amorphous In-Ga-Zn-O (In:Ga:Zn = 1:3:6), O atom (neighbours Ga at 1.92 Å (which has 4 O), Zn at 1.96 Å (4 O), In at 2.09 Å (5 O); 1.95 Å from the defect) at an O vacancy (charge +1; the missing O was bonded to 1 In, 2 Ga and 1 Zn; nearest metals Ga at 1.7 Å, Zn at 1.9 Å, In at 2.5 Å, Ga at 2.7 Å and Ga at 3.0 Å) by HSE06 on r2SCAN geometries (remark: a learned potential made the glass; it may ionize in a larger cell; this form is never the stable one in HSE06) => s-orbital spin population in the atom's PAW sphere 0.013 electrons, p-orbital spin population in the atom's PAW sphere 0.031 electrons
amorphous ternary oxide containing indium and zinc in a mole ratio of 1 to 3, In atom (neighbours O at 2.07, 2.10, 2.13, 2.19 and 2.27 Å; nearest metal Zn at 2.98 Å; 4.03 Å from the defect) at an O vacancy (charge +1; the missing O was bonded to 2 In and 2 Zn; nearest metals Zn at 1.8 Å, In at 2.1 Å, Zn at 2.2 Å, In at 2.9 Å and Zn at 3.0 Å) by HSE06 on r2SCAN geometries (remark: a learned potential made the glass; it may ionize in a larger cell; this form is never the stable one in HSE06) => s-orbital spin population in the atom's PAW sphere 0.002 electrons, p-orbital spin population in the atom's PAW sphere 0.001 electrons, l = 2 spin population in the atom's PAW augmentation sphere 0.000 electrons
a-InGaZnO₄ model prepared by cooling at 270 K/ps, O atom (neighbours Zn at 1.91 Å (which has 3 O), Zn at 1.93 Å (4 O), Zn at 2.07 Å (4 O), In at 2.24 Å (5 O); 2.67 Å from the defect) at an O vacancy (charge +1; the missing O was bonded to 2 In, 1 Ga and 1 Zn; nearest metals Ga at 1.9 Å, Zn at 2.0 Å, In at 2.2 Å, In at 2.3 Å and In at 3.7 Å) by LAK on r2SCAN geometries (remark: a learned potential made the glass; it may ionize in a larger cell; this form is never the stable one in HSE06) => s-orbital spin population in the atom's PAW sphere 0.007 electrons, p-orbital spin population in the atom's PAW sphere 0.027 electrons
amorphous ternary oxide containing gallium and zinc in a mole ratio of 1 to 5, O atom (neighbours Ga at 1.87 Å (which has 4 O), Zn at 1.93 Å (3 O), Zn at 2.00 Å (3 O), Zn at 2.11 Å (4 O); 2.87 Å from the defect) at an O vacancy (charge +1; the missing O was bonded to 4 Zn; nearest metals Zn at 1.8 Å, Zn at 2.1 Å, Zn at 2.3 Å, Zn at 2.5 Å and Zn at 3.4 Å) by r2SCAN (remark: a learned potential made the glass; this form is never the stable one in HSE06) => s-orbital spin population in the atom's PAW sphere 0.008 electrons, p-orbital spin population in the atom's PAW sphere 0.052 electrons
amorphous In-Ga-Zn-O (In:Ga:Zn = 1:3:2), Ga atom (neighbours O at 1.87, 1.88, 1.90 and 1.90 Å; nearest metal Zn at 2.89 Å; 4.84 Å from the defect) at an O vacancy holding one H (charge 0; as H on metal; the missing O was bonded to 3 Ga; nearest metals Ga at 1.9 Å, Ga at 1.9 Å, Ga at 2.0 Å, Ga at 3.3 Å and Ga at 3.3 Å) by LAK on r2SCAN geometries (remark: a learned potential made the glass; it may ionize in a larger cell; this form is never the stable one in HSE06) => s-orbital spin population in the atom's PAW sphere 0.006 electrons, p-orbital spin population in the atom's PAW sphere 0.005 electrons, l = 2 spin population in the atom's PAW augmentation sphere 0.002 electrons
non-crystalline Ga₂O₃, O atom (neighbours Ga at 1.87 Å (which has 4 O), Ga at 1.92 Å (4 O), Ga at 2.07 Å (5 O); 2.29 Å from the defect) at an O vacancy (charge +1; the missing O was bonded to 3 Ga; nearest metals Ga at 1.7 Å, Ga at 2.0 Å, Ga at 2.3 Å, Ga at 3.1 Å and Ga at 3.2 Å) by HSE06 on r2SCAN geometries (remark: a learned potential made the glass; this form is never the stable one in HSE06) => s-orbital spin population in the atom's PAW sphere 0.008 electrons, p-orbital spin population in the atom's PAW sphere 0.031 electrons
amorphous In-Ga-Zn-O (In:Ga:Zn = 5:1:6), O atom (neighbours Ga at 1.82 Å (which has 3 O), Zn at 1.94 Å (4 O), Zn at 1.96 Å (4 O); 3.13 Å from the defect) at an O vacancy holding one H (charge 0; as H on metal; the missing O was bonded to 3 In and 1 Ga; nearest metals In at 2.2 Å, Ga at 2.5 Å, In at 2.7 Å, In at 2.9 Å and Zn at 3.4 Å) by HSE06 on r2SCAN geometries (remark: a learned potential made the glass; it may ionize in a larger cell; this form is never the stable one in HSE06) => s-orbital spin population in the atom's PAW sphere 0.008 electrons, p-orbital spin population in the atom's PAW sphere 0.064 electrons
amorphous ternary oxide containing gallium and zinc in a mole ratio of 5 to 1, O atom (neighbours Ga at 1.83 Å (which has 4 O), Ga at 1.87 Å (4 O), Zn at 2.01 Å (4 O); H at 2.13 Å; 2.13 Å from the defect) at interstitial H (charge 0; as H on metal; nearest metals Zn at 1.9 Å, Ga at 1.9 Å, Ga at 2.2 Å, Ga at 2.9 Å and Zn at 2.9 Å) by HSE06 on r2SCAN geometries (remark: a learned potential made the glass; this form is never the stable one in HSE06) => s-orbital spin population in the atom's PAW sphere 0.006 electrons, p-orbital spin population in the atom's PAW sphere 0.096 electrons